## extra O atom at an interstitial site in a stack of amorphous HfO₂ between TiN(001) electrodes, d = 1.9 Å from the electrode's outermost plane, interface 2, 8.6×10¹³ cm^-2
DFT (PBEsol) results
remark: one site in one model; the defect moves or rebonds away from this site
number of electrons the electrode gains from the defect, from Bader analysis: -0.77
charge state of the O atom by Bader charge partitioning: -1.24 e

## interstitial O in a stack of amorphous HfO₂ sandwiched between W(110) electrodes, with an excess of 6.2 O per nm², d = 1.3 Å from the electrode's outermost plane, interface 1, 8.8×10¹³ cm^-2
DFT (PBEsol) results
remark: one site in one model
number of electrons the electrode gains from the defect, from Bader analysis: -0.94
charge state of the O atom by Bader charge partitioning: -1.09 e

## H at the position of one O atom in amorphous Al₂O₃ between Ru(0001) electrodes, interface 1, 1.1 Å from the electrode's outermost plane, site bonded to 2 Al and 1 Ru, 10.5×10¹³ /cm²
LAK results
remark: one site in one model; the defect moves or rebonds away from this site
number of electrons the electrode gains from the defect, from Bader analysis: 0.90
charge state of the H atom by Bader charge partitioning: -0.38 e

## single missing O atom in a stack of monoclinic ZrO₂(010) between two TiN(001) electrodes with 5.5 further O atoms per nm², interface 2, 2.0 Å from the electrode's outermost plane, site bonded to 1 Ti and 2 Zr, 9.2×10¹³ /cm²
hybrid DFT (HSE06) results
remark: one site in one model; the defect moves or rebonds away from this site
number of electrons the electrode gains from the defect, from Bader analysis: 1.02

## Cl at the position of one O atom in amorphous Al₂O₃ between Mo(110) electrodes, interface 1, 1.8 Å from the electrode's outermost plane, site bonded to 1 Al and 3 Mo, 8.9×10¹³ /cm²
DFT (PBEsol) results
remark: one site in one model; includes another atom's leaving its site
number of electrons the electrode gains from the defect, from Bader analysis: 0.38
charge state of the Cl atom by Bader charge partitioning: -0.63 e

## O vacancy in an Ru(0001)–a-SiO₂–Ru(0001) sandwich containing 1.1 surplus O atoms per nm², interface 2, 1.8 Å from the electrode's outermost plane, site bonded to 2 Ru and 1 Si, 10.5×10¹³ /cm²
LAK results
remark: one site in one model
number of electrons the electrode gains from the defect, from Bader analysis: 0.51

## interstitial H in a stack of orthorhombic Hf0.5Zr0.5O2 between W(001) electrodes with 6.0 more O per nm², d = 0.9 Å from the electrode's outermost plane, interface 2, 7.5×10¹³ cm^-2
DFT (r2SCAN) results
remark: one site in one model
number of electrons the electrode gains from the defect, from Bader analysis: -0.35
shortest bond length of the H atom, to W: 1.87 Å
charge state of the H atom by Bader charge partitioning: -0.46 e

## interstitial O in a stack of amorphous HfO2 between Pt(111) electrodes, 1.9 Å from the electrode's outer plane at interface 2, 9.9×10¹³ per cm²
DFT (r2SCAN) results
remark: one site in one model
number of electrons the electrode gains from the defect, from Bader analysis: -0.83
shortest bond length of the O atom, to Hf: 2.03 Å
charge state of the O atom by Bader charge partitioning: -1.14 e

## Cl_O in orthorhombic Hf₀.₅Zr₀.₅O₂ between TiN(111) electrodes with 5.6 extra O per nm², interface 1, 1.5 Å from the electrode's outermost plane, site bonded to 2 Hf and 3 Ti, 6.3×10¹³ /cm²
DFT (r2SCAN) results
remark: one site in one model
number of electrons the electrode gains from the defect, from Bader analysis: 0.48
shortest bond length of the Cl atom, to Ti: 2.35 Å
charge state of the Cl atom by Bader charge partitioning: -0.83 e

## O vacancy in Mo(110)/m-HfO₂(010)/Mo(110) with Δn_O = +5.6 nm⁻², in the m-HfO₂ dielectric, 4.3 Å from the terminating plane of the electrode at interface 2, first shell of 4 Hf, density per area 9.4×10¹³ cm⁻²
LAK results
remark: one site in one model; only metastable here; unstable Bader basins
number of electrons the electrode gains from the defect, from Bader analysis: 0.03

## O vacancy in an Mo(110)–a-SiO₂–Mo(110) sandwich containing 1.8 surplus O atoms per nm², interface 1, 1.7 Å from the electrode's outermost plane, site bonded to 2 Mo and 1 Si, 8.9×10¹³ /cm²
DFT (PBEsol) results
remark: one site in one model; only metastable here
number of electrons the electrode gains from the defect, from Bader analysis: 0.36

## interstitial B in a stack with an a-HfO₂ dielectric and Ru(0001) top and bottom electrodes, d = 1.5 Å from the electrode's outermost plane, interface 1, 10.5×10¹³ cm^-2
hybrid DFT (HSE06) results
remark: one site in one model; run without spin
number of electrons the electrode gains from the defect, from Bader analysis: 0.31
charge state of the B atom by Bader charge partitioning: 0.68 e

## oxygen vacancy in TaN(001)/a-Al₂O₃/TaN(001) stack with 4.8 extra O atoms per nm², in a-Al₂O₃, 3.7 Å from the outermost atomic plane of the electrode at interface 2, coordinated by 3 Al, 8.0×10¹³ cm⁻²
LAK results
remark: one site in one model
number of electrons the electrode gains from the defect, from Bader analysis: 1.00

## oxygen vacancy in a stack of a-Ta₂O₅ between two TiN(001) electrodes, interface 2, 2.1 Å from the electrode's outermost plane, site bonded to 2 Ta and 1 Ti, 8.6×10¹³ /cm²
hybrid DFT (HSE06) results
remark: one site in one model
number of electrons the electrode gains from the defect, from Bader analysis: 0.41

## N on O's site in a stack of amorphous HfO2 and amorphous SiO2 between TiN(001) electrodes with 1.7 more O per nm², 2.0 Å from the electrode's outer plane at interface 1 (with the amorphous HfO2), at a site bonded to 2 Hf + 1 Ti, 8.6×10¹³ per cm²
LAK results
remark: one site in one model
number of electrons the electrode gains from the defect, from Bader analysis: -0.35
charge state of the N atom by Bader charge partitioning: -1.63 e

## Ti_Hf in a stack of (001)-oriented m-HfO₂ between (001)-oriented Ti₃AlC electrodes, 3.0 Å from the electrode's outermost atomic layer at interface 1, bonded to 6 O, 7.5×10¹³ cm⁻²
DFT (PBEsol) results
remark: one site in one model
number of electrons the electrode gains from the defect, from Bader analysis: -0.17
charge state of the Ti atom by Bader charge partitioning: 1.91 e

## O site occupied by H in a stack of amorphous HfO₂ between two TaN(001) contacts with an extra 4.8 O per nm², interface 1, 1.9 Å from the electrode's outermost plane, site bonded to 2 Hf and 1 Ta, 8.0×10¹³ /cm²
DFT (PBEsol) results
remark: one site in one model; the defect moves or rebonds away from this site
number of electrons the electrode gains from the defect, from Bader analysis: 0.62
charge state of the H atom by Bader charge partitioning: -0.47 e

## Si site occupied by Ta in a stack of amorphous SiO₂ between two TaN(001) contacts with an extra 4.0 O per nm², 2.2 Å from the electrode's outermost atomic layer at interface 1, bonded to 4 O, 8.0×10¹³ cm⁻²
hybrid DFT (HSE06) results
remark: one site in one model; the defect moves or rebonds away from this site; includes another atom's leaving its site
number of electrons the electrode gains from the defect, from Bader analysis: 0.55
charge state of the Ta atom by Bader charge partitioning: 3.03 e

## O vacancy in an W(110)–a-Al₂O₃–W(110) sandwich containing 6.2 surplus O atoms per nm², in a-Al₂O₃, 7.9 Å from the outermost atomic plane of the electrode at interface 2, coordinated by 3 Al, 8.8×10¹³ cm⁻²
hybrid DFT (HSE06) results
remark: one site in one model; unstable Bader basins
number of electrons the electrode gains from the defect, from Bader analysis: 1.12

## H_i in an a-Al₂O₃ stack between TiN(001) electrodes with 5.2 O/nm² in excess, d = 2.5 Å from the electrode's outermost plane, interface 1, 8.6×10¹³ cm^-2
LAK results
remark: one site in one model
number of electrons the electrode gains from the defect, from Bader analysis: 0.35
charge state of the H atom by Bader charge partitioning: 0.62 e

## O vacancy (V_O) in an MIM stack of amorphous Al₂O₃ with Pt(111) electrodes, interface 2, 2.2 Å from the electrode's outermost plane, site bonded to 2 Al and 1 Pt, 9.9×10¹³ /cm²
DFT (r2SCAN) results
remark: one site in one model
number of electrons the electrode gains from the defect, from Bader analysis: 1.13
shortest Al-Pt distance across the vacancy: 2.55 Å

## interstitial O in a TaC(001)/m-HfO₂(001)/TaC(001) stack, d = 2.1 Å from the electrode's outermost plane, interface 2, 7.5×10¹³ cm^-2
LAK results
remark: one site in one model
number of electrons the electrode gains from the defect, from Bader analysis: -0.68
charge state of the O atom by Bader charge partitioning: -1.34 e